| crystal | symmetry | case | theory | remark | result |
|---|---|---|---|---|---|
| Y$_{2}$NiFeO$_{6}$ | #14 | - | r2SCAN | - | density 5.93 g cm⁻³; cohesive energy 6.12 eV per atom |
| Li2MnTeO6 | P-31c | - | r2SCAN | - | maximum local magnetic moment 2.47 Bohr magnetons; magnetisation μ$_{0M}$ 0.00 T; energy advantage of parallel spin alignment over the best alternative arrangement -6 meV per magnetic atom |
| AgBa$_{2}$ReO$_{6}$ | #225 | - | PBE | - | net magnetization 0.00 μB per atom |
| Rb$_{2}$Au$_{6}$Pb | #164 | - | r2SCAN | - | incompressibility 52 GPa |
| Ca2Mn3Sb2O12 | R-3 | - | r2SCAN | the magnetic order is undecided | maximum local magnetic moment 4.12 Bohr magnetons; magnetisation μ$_{0M}$ 0.00 T; energy advantage of parallel spin alignment over the best alternative arrangement -1 meV per magnetic atom |
| Hf$_{2}$GeO$_{6}$ | #2 | - | r2SCAN | - | density 8.85 g cm⁻³; cohesive energy 6.85 eV per atom |
| Rb$_{2}$LiAlF$_{6}$ | #166 | - | HSE06 | - | calculated E$_{g}$^dir 9.80 eV |
| ScSCl | #216 | spin-paired calculation | r2SCAN+rVV10 | - | average volume per atom 23.9 A^3/atom |
| Fr$_{7}$Fe$_{2}$Cl$_{11}$ | #12 | - | r2SCAN+U+rVV10 | - | E$_{form}$ -1.92 eV per atom |
| BaBe2As2 | I4/mcm | - | r2SCAN | - | density 4.28 g cm⁻³; formation energy ΔE$_{cp}$ relative to the most competing phases 58 meV atom⁻¹; cohesive energy 3.80 eV per atom |
| K$_{2}$IrO$_{4}$ | #139 | - | r2SCAN | - | density 5.50 g cm⁻³; formation energy ΔE$_{cp}$ relative to the most competing phases 62 meV atom⁻¹; cohesive energy 4.11 eV per atom; total DOS at the Fermi energy 0.37 per eV per atom |
| Be3(BO3)F3 | Cmc21 | - | r2SCAN | - | density 1.84 g cm⁻³ |